Formula  System  Functional  Remark  Result
bare Mo(110) surface  surface Mo atom (bonded to H and 10 Mo; level with the adsorbate-free surface's top heavy atom; one of 2 alike) beside the adsorbed product of the step B2H6 → H* + B2H5* (B2H6 dissociates at its B-H bond), coverage 0.89 per nm²  r2SCAN on r2SCAN+rVV10 geometries  the product may have lower forms  Bader charge of Mo (ground state) 0.08 e; Bader charge of Mo (with the core hole, counting its charge) -0.35 e
3C-GaP  cadmium–silicon complex (CdGa–SiGa), in its lowest form at each charge  DFT-HSE06  not checked against measurements  lowest principal value of the elastic dipole (positive if it expands the crystal) (charge 0) 2.1 eV; middle principal value of the elastic dipole (positive if it expands the crystal) (charge 0) 2.6 eV; highest principal value of the elastic dipole (positive if it expands the crystal) (charge 0) 2.8 eV
β-Si3N4  carbon–carbon complex (CSi–CSi), net spin 1 μB at charge -1 and 0 μB at charge -2, in a metastable form at charge -2  DD-r2SCAN  one charge is never the lowest (negative U)  transition level above valence band (-1/-2) 5.29 eV; transition level below conduction band (-1/-2) 1.66 eV
reaction Ru(chd)(CO)3(g) + O3(g) → Ru(s) + C6H6(g) + 3 CO2(g) + H2(g)  chd: 1,3-cyclohexadiene  RPBE//rev-vdW-DF2  this method missed its lab check, putting depositions too far uphill  electronic reaction energy -8.50 eV; reaction free energy with each gas at 1 bar (200 °C) -10.35 eV; reaction free energy with each gas at 1 bar (300 °C) -10.70 eV; reaction free energy with each gas at 1 bar (400 °C) -11.05 eV